DFT results

Formula	Symmetry	Case	Method	Remark	Result
oxidation of the Si–Ge bond in the SiGe cluster model SiH3-GeH3 by ClO⁻ in water	-	concerted oxidation with 3 additional explicit waters, etchant concentration 1 mol L⁻¹	ωB97M-V/SMD//B3LYP-D4	this method missed its lab check	relative Gibbs energy of the pre-reactive complex (25 °C, separated reactants as zero) 26.6 kJ mol⁻¹; Gibbs energy of the transition state relative to the separated reactants (Si-O forms, Ge-O forms, Si-Ge breaks and O-Cl breaks, 25 °C) 62.1 kJ/mol; G_rel of the product complex (25 °C, reference: infinitely separated reactants) -385.8 kJ mol⁻¹
the reaction Hf(CH3)(Cp)* → Hf(CH3)* + (Cp)* on Hf/N-terminated HfN(100)	-	-	r2SCAN+rVV10//rev-vdW-DF2	this method puts whole depositions too far uphill	energy change of the surface reaction, each species adsorbed on its own 1.18 eV
pristine Si(100) in the p(2×2) asymmetric-dimer structure	-	band of the rock of CH3 bonded to C (mixed with the C-C stretch of CH3 bonded to C; rock of CH3 bonded to N; the lower in wavenumber of 2 such; 3 modes per cell) at the reacting site after the step Hf(NEtMe)4 → Hf(NEtMe)3* + NEtMe*, A_cell = 1.2 nm²	rev-vdW-DF2	the product may have lower forms	harmonic vibrational frequency (intensity-weighted average) 1065 cm-1
MoO2I2 on Si-precovered Mo(321) (5.4 Si/nm²)	-	lateral cell area: 1.11 nm²	RPBE//rev-vdW-DF2	the same calculation in rev-vdW-DF2 missed its lab check on clean surfaces; it may split as it lands; the clean surface was searched harder than the layer	adsorption energy difference from the bare surface (positive if weaker) 2.53 eV
4H-carborundum	-	Pt_Si, 4H polytype, charge +2, on the Si site with 4 C at 1.89 to 1.90 Å, atom: Pt with 4 C at 2.00 to 2.03 Å, part of the defect	r2SCAN ΔSCF	such values missed their lab check, which had only other elements	Pt 4f core-level binding energy shift relative to interstitial Pt in charge state 0 2.41 eV; initial-state term of ΔEB(Pt 4f) (reference: interstitial Pt, defect charge 0) 3.05 eV; final-state contribution to the Pt 4f core-level shift relative to interstitial Pt in charge state 0 -0.64 eV
near-interface V_Ga at Al2O3/In0.5Ga0.5As(110)	-	1.0 Å into the In0.5Ga0.5As from interface 1, the upper (110) face of In0.5Ga0.5As against Al2O3, at a site bonded to 3 As + 1 O, Fermi level at the VBM of In0.5Ga0.5As, against α-Ga	HSE06 hybrid DFT	one site in one model; includes a wider rearrangement of the stack; the carrier is trapped on other atoms nearby; a hybrid's energy for a metal is a doubtful reference; not checked against measurements	formation energy (q = -2) 3.33 eV
titanium monosilicide (TiSi)	Pnma, no. 62	Ir diffusing by the vacancy mechanism, on the Ti site, paired with a V_Ti, axes b < c < a, rich limits from the pure elements or spontaneous vacancy formation, competing phases ignored	r2SCAN meta-GGA	this method missed its lab check; diffusion in real samples may be far faster	activation energy for diffusion including vacancy formation in the titanium-rich limit 6.15 eV; activation energy for diffusion including vacancy formation in the silicon-rich limit 4.54 eV
SiH4(ads) on TaSi2(10-12) (Si-term., 7.9 CH3O/nm² preadsorbed)	-	lateral cell area: 1.53 nm²	RPBE//rev-vdW-DF2	the same calculation in rev-vdW-DF2 missed its lab check on clean surfaces; the surface itself rearranges; the layer rearranges into a lower form than its reference; an adsorbed state may be short-lived; it may split as it lands; the layer has a lower arrangement that the search missed; the search may have missed a lower arrangement of the layer; may include a further rebuilding of the surface	surface binding energy of the adsorbate, Eb (negative if bound) 0.12 eV
zinc monoxide (ZnO)	-	Cu_Zn-Na_Zn pair, charge 0, spin 1, about Cs symmetry, nucleus: O with 1 Cu at 1.89 Å and 3 Zn at 2.02 to 2.04 Å, 1.89 Å from the atom with the most spin, mean of 2 alike	HSE06 hybrid DFT	-	integrated p spin density inside the atomic PAW sphere 0.212 electrons
reaction Ru(dmbd)(CO)3* → Ru(dmbd)(CO)2* + CO* on Ru(10-15) precovered with 11.8 H per nm²	-	1.69 nm² cell, dmbd: 2,3-dimethylbutadiene	harmonic transition-state theory on optB88-vdW//rev-vdW-DF2	the same calculation in rev-vdW-DF2 missed its lab check on clean surfaces' barriers; an adsorbed state may be short-lived; it may split as it lands; may be too fast, as any rise to the separated fragments isn't counted	log10 k_fwd (s⁻¹) at 200 °C 10.4; log10 k_fwd (s⁻¹) at 300 °C 10.7; log10 k_fwd (s⁻¹) at 400 °C 10.9
C-doped GaAlAs2 (P-4m2, 1.4×10²¹ cm⁻³, 6.25% of As sites substituted)	-	ordered alloy supercell, periodic charge-neutral doping, pristine r2SCAN lattice constants, SOC not included	LAK on r2SCAN geometries	not checked against measurements	v_doped/v_undoped (band velocity at the Fermi surface, supercell folding corrected) 0.97; spectral weight of the unfolded band at the Fermi surface 91 %; C band character at EF 2.1 %; replaced-atom character of the undoped band at the Fermi surface 4.7 %
HfZrO4	Pc	Mg on Hf's site next to Y on Hf's site, polar orthorhombic phase, Hf and Zr in alternate (001) planes, charge 0, spin 1/2, about C1 symmetry, nucleus: Zr with 7 O at 2.06 to 2.27 Å, 2.1 Å from the atom with the most spin	r2SCAN on HSE06 geometries	a lower, rearranged state exists; the isotropic part lacks core polarization; in a test radical the isotropic part was over 25% off the all-electron value	axial hyperfine parameter b of ⁹¹Zr (defined by A∥ = a + 2b) -0.58 MHz
transition state of the gas-phase ligand exchange Rh(hfac)(CO)2 + Al(CH3)2Cl → RhCl(CO)2 + Al(hfac)(CH3)2	-	singlet path; hfac: hexafluoroacetylacetonate	ωB97X-D3(BJ)	-	length of the Rh-O bond being cleaved 2.09 angstrom; Rh–O Mayer BO (bond being broken) 0.43; length of the Al-Cl bond being cleaved 2.21 angstrom; Al–Cl Mayer BO (bond being broken) 0.82; r(Rh–Cl) for the bond being formed 2.69 angstrom; MBO of the forming Rh–Cl bond 0.36
moly disilicide (MoSi2)	I4/mmm, no. 139	B_Si	r2SCAN meta-GGA	not checked against measurements	formation energy relative to the most stable B site in the extreme Si-rich limit, where a native defect has zero formation energy 1.51 eV
sapphire (aluminum(III) oxide)	-	vanadium incorporated on the Al sublattice, charge 0, spin 1, about C3 symmetry, nucleus: Al with 6 O at 1.84 to 1.98 Å, 3.24 Å from the atom with the most spin, mean of 3 alike	r2SCAN on HSE06 geometries	the isotropic part lacks core polarization	isotropic hyperfine parameter a for ²⁷Al 5.77 MHz; axial part b of the aluminum-27 hyperfine interaction (A∥ = A_iso + 2b) 0.75 MHz
initially bare α-quartz SiO2(0001), closed by siloxane bridges, then modified (added HCl: 7.0 per nm²)	-	recoil ejection of HCl from the surface, kick along the outward normal to the group HCl as a whole, which has no covalent bonds to the surface and whose Cl is outermost, 1.44 nm² cell at 0 K, one trajectory after a recoil of 0.1972 eV, the departing fragment being the kicked atoms with any ligands that hung on them, less any that have broken away	r2SCAN molecular dynamics	may be off, as the trajectory didn't conserve energy well	μ of the departing fragment within its integration spheres at 49.3 fs 0.00 Bohr magnetons; μ of the departing fragment within its integration spheres at 100.3 fs 0.00 Bohr magnetons; μ of the departing fragment within its integration spheres at 157.3 fs 0.00 Bohr magnetons; μ of the departing fragment within its integration spheres at 226.3 fs 0.00 Bohr magnetons; μ of the departing fragment within its integration spheres at 314.8 fs 0.00 Bohr magnetons; μ of the departing fragment within its integration spheres at 403.3 fs 0.00 Bohr magnetons
first transition state in the aqueous cleavage of the Si-O bond of Si(OH)3-OAs(OH)2 (a cluster model of arsenic-doped oxide) by H2F3⁻	-	3 further explicit waters, etchant at 1 mol/L, associative path; at this point: Si-F forms and H transfer	B3LYP-D4/C-PCM	-	silicon–oxygen separation along the bond to the leaving group 1.656 angstrom; abs(ν_imag) 168 cm-1; bond-forming Si–F distance 2.290 angstrom; bond angle between the attacking and departing groups 174 deg
a-InGaZnO4 (6.9 OH/nm²)	-	band of the bend of OH bonded to two Zn (mixed with the bend of OH bonded to Ga and In; the lower in wavenumber of 2 such; one mode per cell) at the reacting site after the step O-H* + O-WF5* → (O)2WF4* + HF (earlier: WF6 binds at O-H and loses F as HF), A_cell = 1.2 nm²	r2SCAN+rVV10	such values missed their lab check in r2SCAN+rVV10; one small patch, and a learned potential made the glass; the product may have lower forms	harmonic frequency 706 cm-1; harmonic vibrational frequency upon H-to-D isotopic substitution 502 cm-1
ditantalum silicide (Ta2Si)	I4/mcm, no. 140	freestanding 0.29-nm-thick (110)-oriented thin film, 3 atomic planes, Ta termination top and bottom, bulk-truncated d12(Ta–Si) = 0.75 Å, 300 K, I ∥ [1-1-1]	RPBE on rescaled r2SCAN geometries	not checked against measurements; the relaxation wasn't fully converged; functionals differ widely on its moments; another spin state competes	conductance per unit width in the ballistic limit (Fermi energy shifted by -0.2 eV) 4.69 G₀/nm; conductance per unit width in the ballistic limit (Fermi energy shifted by -0.1 eV) 4.71 G₀/nm; conductance per unit width in the ballistic limit (Fermi energy shifted by +0.1 eV) 3.17 G₀/nm; conductance per unit width in the ballistic limit (Fermi energy shifted by +0.2 eV) 2.41 G₀/nm
the reaction NiCl2* → NiCl* + Cl* on Ni/Si-terminated NiSi(111) precovered with 6.9 Cl per nm²	-	1.16 nm² cell	RPBE//rev-vdW-DF2	this method puts whole depositions too far uphill; the layer rearranges into a higher form than its reference, and a lower one may exist	energy change of the surface reaction, each species adsorbed on its own -0.73 eV
the gas-phase protolysis SiCl(CH3)3 + CH3CH2OH → Si(CH3)3(OCH2CH3) + HCl	-	-	ωB97X-D3(BJ)	-	r(Si–O) for the bond formed in the first product 1.66 angstrom; MBO of the newly formed Si–O bond in product 1 1.13; charge on Si in the first product from Hirshfeld population analysis 0.43 e; length of the newly formed H–Cl bond in the second product 1.28 angstrom; Mayer bond index for the H-Cl bond formed in the second product 0.99
amorphous Ga2O3	-	random atom, defect-free	r2SCAN ΔSCF	not checked against measurements; a learned potential made the glass	site-averaged O 1s CLS (64 sites, site BE minus mean O BE in the defect-free film) -0.05 eV; Eb(O 1s, lowest of 64 sites) − Eb(O 1s, defect-free film mean) -1.10 eV; O 1s core-level binding energy shift relative to the O average in the defect-free film (maximum over 64 sites) 0.93 eV; 1σ width of the O 1s core-level shift (CLS) distribution for 64 sites 0.48 eV; site-averaged O 1s CLS in 2-fold gallium coordination (3 sites, site BE minus mean O BE in the defect-free film) -0.75 eV; site-averaged O 1s CLS in 3-fold gallium coordination (56 sites, site BE minus mean O BE in the defect-free film) -0.01 eV
surface decomposition of C2H2* to CHC* + H* on the Al termination of Ni2Al3(10-11)	-	-	rev-vdW-DF2	not checked against measurements	energy change of the surface reaction, each species adsorbed on its own 0.66 eV
Br-Ge(100) surface (2×1, 1 Br on each dimer atom)	-	etch step H(g) → H (on the site's neighbour Ge), with the surface's Ge-Ge parted (the first reaction of H• near the Ge-Ge back bond of (*Ge)2(*GeBr)GeBr), 1.28 nm² slab model	r2SCAN+rVV10	the saddle may be that of another motion	zero-point energy correction to the barrier relative to the adsorbed reactant 0.01 eV; zero-point correction to the barrier measured from the separated reactants 0.04 eV